Computed values

GGA-PBE predicts that IrIn (P6_3/mmc) has a net magnetization of 0.00 μ_B/atom.

GGA-PBE predicts that Li2Ca6N9 (P-3m1) has a net magnetization of 0.00 μ_B/atom.

r²SCAN gives TlPdNb2O8 (P-1) a net magnetization of 0.00 μ_B/atom.

r2SCAN+rVV10 gives MnCrSBr2 (Cm) a net magnetization of 0.00 μ_B/atom.

r²SCAN predicts that ZrHgAs2 (P-4m2) has a net magnetization of 0.00 μ_B/atom.

GGA-PBE predicts that Ti2O2N (Pnma) has a net magnetization of 0.00 μ_B/atom.

r²SCAN gives Co2P (Pnma) a net magnetization of 0.00 μ_B/atom.

r²SCAN gives Li3AlF6 (lithium aluminum hexafluoride) (R3) a net magnetization of 0.00 μ_B/atom.